Task: estimate the HSEsol result for a 2D sheet of HfTaS₃Se (space group Pm) (2 layers).
Answer: mean density of states in a window of roughly ±0.2 eV centred on EF 0.311 states/eV per atom

Q: What does HISS give for the (112̄0) face of KNaTeBr₆ (space group P312) (3.7 Å film)?
A: The theoretical band-gap energy is 0.00 eV.

Task: estimate the MACE-MPA-0+D3(BJ) (machine-learned potential) result for a 2D sheet of ScI₃ (space group R3̄) (2 layers).
Answer: cleavage energy Ecl 0.25 J/m^2

Task: estimate the MS0 result for Y incorporated on the W sublattice (Y_W) in 2H-WS₂ (1 in 8) (remark: doubtful: the moment doesn't fit the electron count, so bands are partly filled on this k-mesh).
Answer: net magnetic moment of the simulation cell (spin only) 2.063 μB and highest spin moment of any atom 0.371 μB

Q: What does r2SCAN+rVV10 give for Sr substituting for Y in YFeC (space group P42/mmc) (1 in 8)?
A: The energy of substitution is 2.21 eV.

Q: What does r2SCAN+SOC give for Li incorporated on the Cu sublattice (Li_Cu) (site 6 of 7) in Pt₅Cu₇ (space group P3m1) (14.3% Li)?
A: The mean density of states in a window of roughly ±0.4 eV centred on EF is 0.447 states/eV per atom.

Q: What does r2SCAN+SOC give for Ge incorporated on the C sublattice (Ge_C) (site 1 of 2) in Si₆C (space group R3m) (1 in 8)?
A: The mean density of states in a window of roughly ±0.4 eV centred on EF is 0.063 states/eV per atom.

Task: estimate the r²SCAN result for Ga incorporated on the Ge sublattice (Ga_Ge) in clinopyroxene CaZnGe₂O₆ (1 in 8).
Answer: theoretical width of the largest electronic gap close to EF 3.115 eV and theoretical gap between the highest occupied and lowest unoccupied levels 0.000 eV

Q: What does HSE06 give for Si incorporated on the P sublattice (Si_P) (site 3 of 4) in Ga₂Al₅P₄As₃ (space group R3m) (1 in 16) (remark: doubtful)?
A: The net magnetic moment of the simulation cell (spin only) is 0.000 μB and the highest spin moment of any atom is 0.000 μB.

Q: What does r2SCAN+rVV10 give for MgMn2Cl6 (space group C2/m) (remark: not the ground state)?
A: The unit cell dimension a is 15.71 Å, the b-axis lattice constant is 3.653 Å and the lattice constant c is 7.192 Å.

Q: What does SevenNet-0 (machine-learned potential) give for Cr₃W₃Pt₂ (space group R32)?
A: The cell volume per atom is 14.6 A^3/atom.

Q: What does r²SCAN give for the (010) face of ordered Cd₀.₄Zn₀.₆Se₀.₄Te₀.₆ (space group Cm) (6.4 Å film)?
A: The theoretical min. direct gap is 2.067 eV.

Q: What does r2SCAN+D4 give for MgAl2B6 (space group P6/mmm)?
A: The theoretical band-gap energy is 0.00 eV.

Q: What does r2SCAN+SOC give for Hf incorporated on the Sc sublattice (Hf_Sc) in Sc₂Pd₄ZnIn (space group R3̄m) (1 in 8) (remark: doubtful: it includes the strain energy of another functional's geometry)?
A: The energy of substitution is 0.48 eV.

Q: What does LDA give for the (112̄0) face of Ni₆In₂SnSb (space group P6̄m2) (6.2 Å film) (remark: doubtful: it includes the strain energy of another functional's geometry)?
A: The surface energy is 1.43 J/m^2.

Q: What does OFR2 give for Ba₄MgAgSn₄ (space group Cm)?
A: The mean density of states in a window of roughly ±0.4 eV centred on EF is 0.480 states/eV per atom.

Task: estimate the r²SCAN result for NiCo₃Al₄ (space group Cmmm).
Answer: cell volume per atom 11.4 A^3/atom

Task: estimate the PBEsol+DMFT result for the (111) face of Mn₂Rh₆B (space group Fm3̄m) (17.9 Å film).
Answer: largest paramagnetic-state d-shell local moment at long times 4.157 μB and largest equal-time local magnetic moment of any d shell 4.234 μB

Q: What does HSE06 give for PtNiAl₂ (space group Fm3̄m) (remark: doubtful: it includes the strain energy of another functional's geometry)?
A: The E_form is -0.94 eV/atom.

Task: estimate the GGA-PBEsol result for a neutral Cu vacancy defect (Vac_Cu) in CaCuZnAl (space group R3m) (32-atom cell).
Answer: mean density of states in a window of roughly ±0.4 eV centred on EF 0.435 states/eV per atom

Q: What does HSE06 give for Hf₂NbSb (space group P4/mmm)?
A: The mean density of states in a window of roughly ±0.4 eV centred on EF is 0.495 states/eV per atom, the G_VRH is 76.77 GPa, the Hill-averaged Young's modulus is 193.9 GPa, the elastic stiffness constant C11 is 218.9 GPa, the elastic stiffness constant C12 is 110.0 GPa and the elastic stiffness constant C13 is 76.35 GPa.

Q: What does HSE06 give for the (010) face of Zr₂ZnAl (space group Amm2) (5.0 Å film)?
A: The work function is 3.28 eV.

Task: estimate the optB88-vdW result for Sr substituting for Ti (site 2 of 2) in D024 TiPt3 (space group P63/mmc) (1 in 12) (remark: doubtful: it includes the strain energy of another functional's geometry).
Answer: energy of substitution 1.39 eV

Task: estimate the r2SCAN+rVV10 result for TaMoRh₈ (space group Cmmm).
Answer: cell volume per atom 14.2 A^3/atom